Simulation summary

Task: estimate the r2SCAN+rVV10 result for a neutral Se vacancy in KLaSiSe4 (space group P21).
Answer: M_tot(with vacancy) − M_tot(pristine) 0.00 μB